r2SCAN gives the Ag2K2GeSe4(001) surface in Fddd (10.7 Å thin film) a valence band maximum below the vacuum level of 4.9 eV. TASK gives the PbAgAsS3(001) surface in P2_1/c (10.9 Å thin film) a valence band maximum below the vacuum level of 5.5 eV. MS1 gives the (001) surface of lakargiite (calcium zirconate) (8.3 Å thin film) a valence band maximum below the vacuum level of 5.9 eV. r2SCAN+D4 gives the (11-20) surface of MgHg3SeTe3 in R3m (6.8 Å film) a valence band maximum below the vacuum level of 5.4 eV. HSE06 gives the (100) surface of Na2MgSnSe4 in I-4 (13.8 Å film) a valence band maximum below the vacuum level of 6.4 eV. r2SCAN+D3(BJ)-ATM predicts that an atomically thin sheet of InSbS3 in C2/m (2-layer slab) has a valence band maximum below the vacuum level of 6.0 eV. PBEsol+D3(BJ) predicts that the CuBSSe(010) surface in Cc (14.4 Å thin film) has a valence band maximum below the vacuum level of 5.2 eV. r2SCAN predicts that the ilmenite-type magnesium titanate(10-11) surface (16.7 Å thin film) has a valence band maximum below the vacuum level of 6.5 eV. MS-PBEl gives the (11-20) surface of CaPdSeO6 in P312 (5.0 Å film) a valence band maximum below the vacuum level of 6.6 eV. HISS gives the lead hafnate(10-11) surface in R-3 (13.9 Å thin film) a valence band maximum below the vacuum level of 6.2 eV. HSE06 gives the In2SrBa2As4(010) surface in C2/m (6.5 Å thin film) a valence band maximum below the vacuum level of 3.4 eV. HSE06 gives the ReAcMgO6(11-20) surface in P312 (7.9 Å thin film) a valence band maximum below the vacuum level of 7.3 eV. HSE12 predicts that the Zn3Hg2Se3Te2(11-20) surface in R3m (8.5 Å thin film) has a valence band maximum below the vacuum level of 6.0 eV. PBEsol gives the AlCaAsO(11-20) surface in P6_3mc (7.8 Å thin film) a valence band maximum below the vacuum level of 4.8 eV. HSE12 predicts that the Zn2MgO3(11-20) surface in P-3m1 (9.0 Å thin film) has a valence band maximum below the vacuum level of 6.1 eV. r2SCAN gives the ZnRbI3(001) surface in C2/m (11.7 Å thin film) a valence band maximum below the vacuum level of 6.1 eV.